Computed values

crystal	space group	functional	remark	formation energy [eV/atom]
InAlBP$_3$	#8	DFT-PBEsol	-	-0.22
BaSr2Mg2O5	C2/m	r2SCAN+D3(BJ)-ATM	doubtful: it includes the strain energy of another functional's geometry	-2.74
Ga$_3$AlN$_3$P	#160	DFT-HSE06	doubtful: it includes the strain energy of another functional's geometry	-0.49
CdTa$_3$B$_8$	#191	rev-vdW-DF2	doubtful: it includes the strain energy of another functional's geometry	-0.40
W$_4$SeS$_3$Te$_4$	#8	r2SCAN+D3(BJ)	-	-0.47
ScPtCuIn	#216	SCAN	-	-0.79
MnAu2Ga	Fm-3m	OFR2	-	-0.12
Mg4PtAgGe2	P-6m2	r2SCAN+SOC	-	-0.27